DFT results

compound	space group	system	functional	remark	relative energy taking the Cm atomic ordering with 67% unlike-species pairs as zero [meV/atom]
monoclinic As<sub>3</sub>CdIn<sub>2</sub>PSn	Cm, No. 8	Cm order with 50% unlike pairs	SOGGA11	doubtful: it includes the strain energy of another functional's geometry	12.51
triclinic Ag<sub>2</sub>CdSSnTe<sub>3</sub>	P1, No. 1	-	DFT-PBEsol	-	-3.706
monoclinic CuGaHg<sub>2</sub>SSe<sub>3</sub>	Cc, No. 9	-	DFT-HSE06	doubtful: it includes the strain energy of another functional's geometry	-0.956